Calculated properties

| formula | symmetry | case | functional | remark | result |
|---|---|---|---|---|---|
| Ga4AlP3Sb2 | Cm | neutral P vacancy (next to 1 Al and 3 Ga), 30-atom cell, from the pure elements | LDA | doubtful: it includes the strain energy of another functional's geometry | defect formation enthalpy ΔHf 3.4 eV |
| rhombohedral Ba2ZnAl | R3m, no. 160 | Ga on the Al site, on 1 of 7 sublattice sites | HSE06 | - | density of states N(E) averaged over approximately EF ± 0.4 eV 0.859 states/eV per atom |
| monoclinic RuSbAs | P2_1/c, no. 14 | (110) surface plane, 12.4-Å-thick slab | LDA | - | theoretical band gap Eg 0.0 eV |
| full-Heusler Ba2AuSb | - | (110) surface plane, 11.5-Å-thick slab | PBEsol | - | EA 2.6 eV |
| ZrIn2 | - | (001) film, about 14 Å thick | r2SCAN | - | vacuum work function 3.8 eV |
| rhombohedral CuP2BiSe6 | R-3, no. 148 | 2D form, thickness of 2 layers | r2SCAN+D3(BJ) | - | CBM effective mass 0.17 m₀ |
| tetragonal Zn2SiO4 | I-42d, no. 122 | Se on the Si site, on 1 of 6 sublattice sites | HSE06 | doubtful: it includes the strain energy of another functional's geometry | substitution energy 9.5 eV |
| triclinic GeSi3C3Sn | P1, no. 1 | N on the C site (site 6 of 6), on 1 of 12 sublattice sites | HSE06 | - | density of states N(E) averaged over approximately EF ± 0.4 eV 0.088 states/eV per atom |
| monoclinic KGeF2Cl | P2_1/m, no. 11 | (010) surface plane, 5.9-Å-thick slab | HSE06 | - | EA 1.6 eV |
| stannite-type Cu2HgSiTe4 | - | Mo on the Si site, on 1 of 5 sublattice sites | HSE06 | - | total spin moment per cell 2 Bohr magnetons; largest single-site spin moment (m_max) 1.671 Bohr magnetons |
| tetragonal V2PtSi2 | P4/mbm, no. 127 | - | SevenNet-l3i5 (machine-learned potential) | - | C44 88.37 GPa; isotropic Poisson ratio (VRH) 0.366; longitudinal wave velocity of the polycrystalline aggregate 5.688 km/s; transverse sound velocity vt of the polycrystalline aggregate 2.617 km/s; Debye temperature from elastic constants 366.8 K |
| V3W2Mo3 | Immm | (100) surface, 6.1 Å film | r2SCAN+SOC | - | density of states N(E) averaged over approximately EF ± 0.2 eV 0.919 states/eV per atom |